{"compound": "bare Ir(111)", "system": "ordered monolayer of the thiol C6HF5S (R-SH → RS* + ½ H2, R = pentafluorophenyl), 3.14 molecules per nm², 2 per cell", "method": "rev-vdW-DF2", "remark": "this kind of calculation missed its lab check; a ring has leant over, and binds through its carbons", "z_max(molecules) − z_max(uncoated surface), excluding H atoms [Å]": 6.0}
{"compound": "α-cristobalite SiO2(101), 4.9 ≡Si–OH per nm²", "system": "one impact of a neutral 50 eV Ar atom, incident along the normal, aimed at a point 0.1 Å from the highest Si atom, on a line that passes 0.87 Å from O at the top and 1.68 Å from H 0.1 Å above the top, slab at 0 K, depths below the host's highest atom, negative above it", "method": "r²SCAN molecular dynamics", "remark": "one trajectory, not a mean", "substrate kinetic energy Ek at 0.8 fs [eV]": 0.00, "substrate kinetic energy Ek at 5 fs [eV]": 0.00, "substrate kinetic energy Ek at 9.2 fs [eV]": 0.03, "substrate kinetic energy Ek at 13.4 fs [eV]": 1.24, "substrate kinetic energy Ek at 19 fs [eV]": 12.55, "substrate kinetic energy Ek at 25.6 fs [eV]": 20.41}
{"compound": "rhombohedral perovskite LaAlO3", "system": "Mg incorporated on the Al sublattice (Mg_{Al}), net spin 1 μB at charge 0 and 0 μB at charge -1", "method": "HSE06 hybrid DFT", "remark": "such energies were too low in their lab check", "vertical emission energy for radiative electron capture at charge state 0 [eV]": 3.91, "vertical excitation energy from the VBM to the defect level, initial charge state 0 [eV]": 1.56}
{"compound": "amorphous GaZnO_x (Ga/Zn = 5/1)", "system": "O atom (bonded to 3 Ga at 1.85 to 1.89 Å) (the 3rd highest in coupling of 3 such), defect-free, quenched sample 6", "method": "LAK on r²SCAN geometries", "remark": "such values missed their lab check; a learned potential made the glass", "¹⁷O C_Q [MHz]": 4.64}
{"compound": "N2(ads) on RuAl(110) with Al/Ru termination", "method": "optB88-vdW//rev-vdW-DF2", "remark": "the same calculation in rev-vdW-DF2 missed its lab check on binding energies", "ΔG_ads (harmonic approximation, 200 °C, 10 Pa) [eV]": 0.19, "ΔG_ads (harmonic approximation, 300 °C, 10 Pa) [eV]": 0.41, "ΔG_ads (harmonic approximation, 400 °C, 10 Pa) [eV]": 0.62}
{"compound": "Co_3/θ-TaN(0001):NH (1 ML, on the next N sites)", "method": "DFT (PBEsol)", "remark": "an idealized termination; the same calculation in r2SCAN+rVV10 missed its lab check; reactions weren't searched for, so a lower one may exist", "relative energy of the surface-bond-cleaving geometry versus the lowest-lying intact geometry [eV]": 0.09}
{"compound": "the reaction NiCp(NO)* → Ni(Cp)* + NO* on Ni/Si-terminated NiSi(111) precovered with 4.3 I per nm²", "system": "1.16 nm² cell", "method": "harmonic transition-state theory on RPBE//rev-vdW-DF2", "remark": "the layer rearranges into a higher form than its reference, and a lower one may exist; a lower path, on which other bonds change too, may exist; may be too fast, as any rise to the separated fragments isn't counted", "log10(k1/s⁻¹), forward step, T = 200 °C": 6.5, "log10(k1/s⁻¹), forward step, T = 300 °C": 7.5, "log10(k1/s⁻¹), forward step, T = 400 °C": 8.3, "log10 of the reactive sticking coefficient at 300 °C, neglecting site blocking by the layer": -11.0}
{"compound": "gas-phase ligand exchange GaF3 + Si(CH3)3(N(CH3)2) → Ga(N(CH3)2)F2 + SiF(CH3)3", "method": "ωB97M-V//ωB97X-D3(BJ)", "remark": "not checked against measurements; the saddle lies below the separated products", "ΔH‡(298 K) relative to separated reactants on the singlet surface [kJ mol⁻¹]": -76.4}
{"compound": "hydroxylated α-Al2O3(0001), with 15.3 bridging OH per nm²", "system": "band of the bend of OH bonded to two Al (mixed with the bend of OH bonded to two Al and Hf; the 3rd highest in wavenumber of 3 such; one mode per cell) at the reacting site before the step O-H* + (O)2HfCl2* → (O)3HfCl* + HCl (earlier: HfCl4 binds at O-H and loses Cl as HCl, then the grafted group loses Cl as HCl to another O-H), 1.4 nm² cell", "method": "r²SCAN+rVV10", "remark": "not checked against measurements", "IR intensity per cell with the field normal to the surface [km/mol]": 1.8}
{"compound": "cubic ordered AlSb0.75As0.25", "space_group": "P-43m, #215", "system": "I incorporated on the As sublattice (I_{As}), an ordered alloy", "method": "DD-RSH-CAM", "remark": "a charge may not be stable", "PL FWHM (300 K, hole capture, initial charge +1) [eV]": 0.40}
{"compound": "C", "space_group": "Fd-3m", "system": "I on C's site", "method": "G0W0 from r²SCAN + r²SCAN relaxation energies", "remark": "the host's gap may be too narrow; not converged with the cell's size; not checked against measurements", "donor level (1+/0) above Ev [eV]": 3.58}
{"compound": "aniline adsorbed on Cu(100), with half a layer of Cl in fourfold hollows (c(2×2))", "system": "coverage 0.99 per nm², intact", "method": "r²SCAN+rVV10", "minimum nonbonded C(ads)···Cl(surf) distance [Å]": 3.26, "largest change in C–N bond distance upon adsorption [Å]": -0.011}
{"compound": "aqueous complexation reaction [Mn(C2H3N3)(H2O)5]2+ + C2H3N3 = [Mn(C2H3N3)2(H2O)4]2+ + H2O", "system": "ligand, in any protonation state: 1,2,4-triazole", "method": "PBE0-D3(BJ)/SMD//B3LYP-D4 with no outer waters", "remark": "the same calculation in ωB97M-V/SMD missed its lab check; the method's mean absolute error on like measurements is 10.0 log units", "common logarithm of the equilibrium binding constant at 25 °C": 0.1}
{"compound": "HfO2", "space_group": "Pca21", "system": "Si on Hf's site, net spin 1 μB at charge -1 and 0 μB at charge -2", "method": "r2SCAN meta-GGA", "remark": "this method missed its lab check", "double acceptor level (1-/2-) above Ev [eV]": 4.37, "double acceptor level (1-/2-) below Ec [eV]": 0.57}
{"compound": "orthorhombic PdSi", "space_group": "Pnma, #62", "system": "freestanding 0.61-nm-thick (001)-oriented thin film, 8 atomic layers, both faces Si-terminated and cut 0.73 Å above the next Pd layer, 300 K, current along [100]", "method": "PBEsol + non-self-consistent spin-orbit coupling on rescaled r²SCAN geometries", "remark": "not checked against measurements", "width-normalized ballistic conductance at ΔEF = -0.2 eV [G₀/nm]": 3.12, "width-normalized ballistic conductance at ΔEF = -0.1 eV [G₀/nm]": 2.77, "width-normalized ballistic conductance at ΔEF = +0.1 eV [G₀/nm]": 3.78, "width-normalized ballistic conductance at ΔEF = +0.2 eV [G₀/nm]": 3.74}
{"compound": "wurtzite GaN", "system": "vacancy–Be complex (Vac_{Ga}–Be_{Ga}), net spin 2 μB at charge -2 and 1 μB at charge -3", "method": "r2SCAN meta-GGA", "remark": "the pair isn't bound at some charges", "ΔQ (-2/-3) [amu^½ Å]": 1.38, "maximum displacement of any atom between the q = -2 and q = -3 geometries [Å]": 0.08}
{"compound": "the aqueous half-reaction [TeO2F3(OH)]²⁻ + 2 H⁺ + 2 e⁻ ⇌ [TeOF3(OH)]²⁻ + H2O", "method": "ωB97M-V/SMD//B3LYP-D4 with no outer waters", "remark": "this method missed its lab check; the method's mean absolute error on like measurements is 0.49 V", "E⁰ vs. standard hydrogen electrode [V]": 1.03}
{"compound": "reaction ZrCp2Cl2* + H* → ZrCpCl2* + CpH* on Si-terminated ZrSi2(021) (axes c < a < b)", "method": "harmonic transition-state theory on rev-vdW-DF2", "remark": "this method missed its lab check on barriers; the barrier may be far too high, as the path may not begin at the reactant's lowest pose; DFT didn't follow the whole path", "log10 of the forward rate coefficient in s⁻¹ per surface site at 200 °C, for unit coverages of the reactants": -2.0, "log10 of the forward rate coefficient in s⁻¹ per surface site at 300 °C, for unit coverages of the reactants": 0.7, "log10 of the forward rate coefficient in s⁻¹ per surface site at 400 °C, for unit coverages of the reactants": 2.5, "log10(k_rev/s⁻¹) at 300 °C, per site at unit coverages": -5.9}
{"compound": "tetragonal GeO2", "system": "Ru incorporated on the Ge sublattice (Ru_{Ge})", "method": "HSE06 hybrid DFT", "shortest Ru–O separation, defect charge +1 [Å]": 1.91, "off-center displacement of Ru (charge state +1) [Å]": 0.00, "shortest Ru–O separation, defect charge 0 [Å]": 1.94, "off-center displacement of Ru (charge state 0) [Å]": 0.00, "shortest Ru–O separation, defect charge -1 [Å]": 1.98, "off-center displacement of Ru (charge state -1) [Å]": 0.00}
{"compound": "cubic ordered ZnSe0.25S0.75", "space_group": "P-43m, #215", "system": "Pd interstitial (Pd_{i}), an ordered alloy", "method": "G0W0 from r²SCAN + r²SCAN relaxation energies", "remark": "a lower state may be missing; less sure for a partly filled d or f shell; the host's gap may be too narrow; not converged with the cell's size; not checked against measurements", "donor level (1+/0) above Ev [eV]": 1.12}
{"compound": "baddeleyite (ZrO2)", "system": "Ta–Cl complex (Ta_{Zr}–Cl_{O}), in its lowest form at each charge", "method": "DD-r²SCAN", "remark": "the supercell may bias an open shell's anisotropy; not checked against measurements", "lowest eigenvalue of the elastic dipole tensor in charge state 0 (positive for lattice expansion) [eV]": -2.9, "second-largest principal component of the elastic dipole tensor for charge state 0 (positive if the defect expands the lattice) [eV]": 3.0, "largest eigenvalue of the defect force-dipole tensor at charge 0 (positive when the defect expands the lattice) [eV]": 17.8}
{"compound": "InSb (F-43m) with S replacing 6.25% of the Sb atoms (9.0×10²⁰ cm⁻³)", "system": "periodic array of neutral dopants, at the undoped r2SCAN+rVV10 lattice, no spin-orbit coupling", "method": "LAK on r²SCAN geometries", "remark": "not checked against measurements; the sampled k-points may miss some valleys", "Fermi level relative to the conduction band minimum of the undoped host at the same electron concentration with a jellium background [eV]": 0.996}
{"compound": "gas-phase oxidative addition Ru(cod)(CO)2 + SiH2Cl2 → Ru(SiH2Cl)(cod)Cl(CO)2", "system": "cod: 1,5-cyclooctadiene", "method": "transition-state theory with Eckart tunneling on ωB97M-V//ωB97X-D3(BJ)", "remark": "this method missed its lab check on rates; overstated, as the saddle lies below the reactants; may be far slower at low pressure", "log10 of the fraction of collisions leading to reaction at 100 °C (high-pressure limit)": -4.5, "log10 of the fraction of collisions leading to reaction at 200 °C (high-pressure limit)": -5.0, "log10 of the fraction of collisions leading to reaction at 300 °C (high-pressure limit)": -5.4, "log10 of the fraction of collisions leading to reaction at 400 °C (high-pressure limit)": -5.6}
{"compound": "cubic Y2O3", "space_group": "Ia-3, #206", "system": "vacancy–N complex (Vac_{Y}–N_{O}), charge +1, C1 symmetry", "method": "HSE06 at r²SCAN's lattice", "remark": "the defect has a further local mode, which wasn't calculated", "mean separation of the defect's nitrogen atom from 2 neighbouring oxygen atoms [Å]": 1.353}
{"compound": "vapor-phase ligand metathesis of InHF2 with SiH4 giving InH2F and SiH3F", "method": "PBE0-D3(BJ)//ωB97X-D3(BJ)", "remark": "not checked against measurements", "ΔH‡(298 K) relative to separated reactants on the singlet surface [kJ mol⁻¹]": -2.5}
{"compound": "monoclinic Ga2O3", "system": "Mn incorporated on the Ga sublattice (Mn_{Ga}), charge -1, spin 5/2, on the Ga site with 6 O at a mean 2.00 Å, about Cs symmetry, nucleus: O with 3 Ga at 1.84 to 2.03 Å and 1 Mn at 2.25 Å, 2.25 Å from the atom with the most spin, mean of 3 alike", "method": "PBEsol on HSE06 geometries", "a_iso(¹⁷O) [MHz]": -8.81, "axial component of the ¹⁷O hyperfine tensor, (A∥ − A_iso)/2 [MHz]": -1.35, "quadrupolar coupling constant χ of oxygen-17 [MHz]": 3.48, "Voronoi spin population of the atom [electrons]": 0.053}
{"compound": "bare bixbyite In2O3(111)", "system": "surface In atom (bonded to 5 O, and to O of the adsorbate; 0.9 Å below the adsorbate-free surface's top heavy atom) beside intact adsorbed acetic acid, coverage 0.56 per nm²", "method": "HSE06 ΔSCF on r²SCAN+rVV10 geometries", "remark": "at best metastable, as a reacted form is lower", "In 3d5/2 chemical shift referenced to the substrate's own In 3d5/2 line [eV]": -0.29}
{"compound": "am-InGaZnO4", "system": "Zn atom (bonded to 4 O and 1 H; to 4 O without the defect; 1.90 Å from the defect) at an O vacancy with one H 2.7 Å away (charge -1; as H on metal; the missing O was bonded to 1 In and 3 Zn; the metals nearest to the vacant site are In at 1.4 Å, Zn at 2.2 Å, Zn at 2.4 Å, Zn at 3.0 Å and In at 3.2 Å)", "method": "HSE06 on r²SCAN geometries", "remark": "such values missed their lab check; a learned potential made the glass; metals trap two of the electrons, and in HSE06 such forms are almost never as stable as charge +1; includes a lasting rearrangement of the glass", "⁶⁷Zn C_Q [MHz]": -12.4}
{"compound": "electron-impact cracking of Cr(CO)4(OH2) gas to Cr(CO)3(OH2)⁺ + CO + 2e⁻", "method": "ωB97M-V//ωB97X-D3(BJ)", "remark": "not checked against measurements; far from the other functionals; a ground state's spin is unsure", "Eth (thermochemical, 0 K) [eV]": 6.98}
{"compound": "Si(100)-2×1 slab with the dangling bond of every dimer atom saturated by one H", "system": "reaction Si-H* + Ge2H6 → Si-GeH3* + GeH4 (ligand exchange on a hydrogen-ended surface; GeH3 = germyl), 1.18 nm² cell", "method": "r²SCAN+rVV10", "remark": "not checked against measurements", "reaction barrier with respect to the adsorbed initial state [eV]": 2.40, "ETS relative to the separated reactants [eV]": 2.04, "reverse barrier height measured from the adsorbed product state [eV]": 1.02, "overall barrier height including desorption, max(Ej − Ei) over all states i and later states j [eV]": 2.40}
{"compound": "an extra Mo atom in organosilicate glass (SiCOH) with CH2 as a quarter of its bridges", "system": "charge 0, mean over cells", "method": "HSE06 on r²SCAN geometries", "remark": "not checked against measurements; the glass is a bond-switching model; a lower path may be missing", "energy barrier to migrate 10 Å from the most stable site [eV]": 2.46}
{"compound": "the reaction Si2H6* → SiH3SiH2* + H* on Si-terminated IrSi(011) (axes b < a < c) precovered with 4.4 PF3 per nm²", "system": "1.57 nm² cell", "method": "harmonic transition-state theory on r²SCAN+rVV10//rev-vdW-DF2", "remark": "the same calculation in rev-vdW-DF2 missed its lab check on clean surfaces' barriers; the surface itself rearranges; a bond is so stretched that an adsorbate may be little more than its pieces; the saddle has no imaginary mode on a rigid slab", "log10(k_rev/s⁻¹) at 300 °C, per site at unit coverages": 5.1}